DFT results

Calculations on a pair made of silicon on the germanium site and gallium on the germanium site (Si_Ge–Ga_Ge) in rutile germanium dioxide (orthorhombic C_2v center, charge q = -1) with HSE06 at r2SCAN's lattice yield a mean Si–O distance (defect Si to 4 O neighbours) of 1.779 Å.
Calculations on a pair made of yttrium on the hafnium site and silicon on the hafnium site (Y_Hf–Si_Hf) in polar orthorhombic hafnium oxide (space group Pca21) (C1 geometry, q = -1) with r2SCAN meta-GGA yield a mean Si–O distance (defect Si to 4 O neighbours) of 1.696 Å and a net integrated spin magnetization of 0 μB.
With r2SCAN meta-GGA, we obtain for a pair made of strontium on the hafnium site and silicon on the hafnium site (Sr_Hf–Si_Hf) in ordered Hf0.5Zr0.5O2 (space group Pc) (orthorhombic (polar), alternately stacked (001) planes of Hf and Zr, defect charge -2, C1 point symmetry) a mean Si–O distance (defect Si to 4 O neighbours) of 1.673 Å and a net integrated spin magnetization of 0 μB.